Simulation summary

| crystal | case | theory | remark | ¹⁷O a_iso [MHz] | smallest-magnitude principal value of the ¹⁷O hyperfine tensor [MHz] | ¹⁷O hyperfine principal value (intermediate in magnitude) [MHz] | ¹⁷O hyperfine principal value (largest in magnitude) [MHz] |
|---|---|---|---|---|---|---|---|
| underdense amorphous InGaZnO4 of density 5.24 g/cm³ | O atom (neighbours Ga at 1.82 Å (which has 4 O), In at 2.08 Å (4 O), In at 2.18 Å (6 O); 2.75 Å from the defect) at an O vacancy (charge +1; the missing O was bonded to 1 In, 1 Ga and 1 Zn; nearest metals In at 1.8 Å, Zn at 2.1 Å, Ga at 2.8 Å, In at 3.0 Å and Ga at 3.3 Å) | r2SCAN meta-GGA | not checked against measurements; a learned potential made the glass; this form is never the stable one in HSE06 | -49.2 | -37.4 | -37.5 | -72.8 |